Calculated properties

- monoclinic Bi5Fe2O12(1 1 -1) surface (C2/m), Bi termination above 3 O: r²SCAN surface energy γ 0.29 J/m²